r2SCAN+rVV10 gives AgSbTe (P-1) a highest vibration at Γ, without the longitudinal shift of 177 cm⁻¹.
r2SCAN predicts that hexagonal CrGeTi (P-62m, hexagonal) has a highest vibration at Γ, without the longitudinal shift of 322 cm⁻¹.
r2SCAN predicts that Li2Co2Rh2Ga5 (Cmcm) has a highest vibration at Γ, without the longitudinal shift of 409 cm⁻¹.